formula  space group  system  functional  remark  ω_max(Γ) [cm⁻¹]
PbGeSe4  Cmmm  -  GGA-PBE  without LO-TO splitting  173
WS2 (tungsten disulphide)  -  2D slab, in-plane εxx = εyy = -2%  GGA-PBE  without LO-TO splitting  432